Computed values

With r2SCAN+SOC, we obtain for a (001) slab of NbWB in Cmcm, #63 (4.7 Å thick layer) a near-Fermi-level density of states (DOS, window half-width ≈ 0.2 eV) of 0.431 states/eV per atom. Calculations on Ba3Sr3Sn2PbGe3 in C2, #5 with PET-OMAD-S (machine-learned potential) yield a formation enthalpy of -0.6 eV per atom. With HSE, we obtain for a (110) slab of Ir4RhAl5 in P4/mmm, #123 (6.3 Å thick layer) (remark: doubtful: it includes the strain energy of another functional's geometry) a surface energy σ of 2.2 J m-2. With PET-OMat-S+D3(BJ) (machine-learned potential), we obtain for ZrMoN2 in P31m, #157 a C44 of 152.6 GPa, a Poisson's ratio (Hill) of 0.284, a polycrystalline P-wave velocity of 7.700 km s⁻¹, a transverse elastic wave velocity in the polycrystal of 4.227 km s⁻¹ and a Debye temperature ΘD from the average sound velocity of 621.0 K. Calculations on Mg2TiAu3 in P4/mmm, #123 with r²SCAN yield a unit-cell parameter a of 3.155 Å, a cell length c of 10.46 Å, a density of 10.96 g/cm^3, a mean NN distance of 2.828 Å and a min. internuclear distance of 2.823 Å. Calculations on As_Pt in fluorite-type PtAl2 in Fm-3m, #225 (1 out of 16) with r²SCAN yield a unit-cell parameter a of 5.915 Å, an average distance from the dopant site to its 8 nearest neighbors of 2.691 Å and a relative change in mean atomic volume of 0.558 %. With DFT-LDA, we obtain for a (11-20) slab of RbCdIrCl6 in P312, #149 (9.8 Å thick layer) a calculated band-gap energy of 0.8 eV. Calculations on Mo2Cr in P-3m1, #164 with r²SCAN yield a unit-cell parameter a of 4.315 Å, a cell length c of 2.667 Å, a density of 9.417 g/cm^3, a mean NN distance of 2.642 Å and a min. internuclear distance of 2.642 Å. With HSEsol, we obtain for an ultrathin sheet of Cu2SnCl6 in R-3, #148 (layer number N = 1) a calculated band-gap energy of 2.4 eV. Calculations on an ultrathin sheet of ordered In0.5Ga0.5Te in P-3m1, #164 (3-layer stack) with rVV10 (remark: doubtful) yield an ionization potential of 5.0 eV. With MACE-MPA-0 (machine-learned potential), we obtain for Mg3Y3Au2Ga in P-62m, #189 a B0 of 65 GPa. Calculations on ordered Ta0.5Nb0.5CuAl in Amm2, #38 with HLE17 yield a near-Fermi-level density of states (DOS, window half-width ≈ 0.4 eV) of 0.734 states/eV per atom. With HSE, we obtain for neutral Vac_Si (next to 1 Pd, 6 Ru and 2 Zr) in Zr2Ru3PdSi3 in Amm2, #38 (supercell of 36 atoms) a near-Fermi-level density of states (DOS, window half-width ≈ 0.4 eV) of 0.369 states/eV per atom. Calculations on S substituting for Se in CaLaSe2 in I41/amd (1 in 16) with GGA-PBEsol yield an energy of substitution of -0.3 eV. With GGA-PBEsol, we obtain for the (11-20) surface of FeCo6Pd in P3m1 (5.0 Å film) a near-Fermi-level density of states (DOS, window half-width ≈ 0.2 eV) of 1.160 states/eV per atom, a spin polarization near the Fermi level of -66.86 % and a highest spin magnetic moment among all atomic sites of 2.864 Bohr magnetons. Calculations on SrPuO4 in R-3m with PBEsol+U yield a highest spin magnetic moment among all atomic sites of 2.635 Bohr magnetons.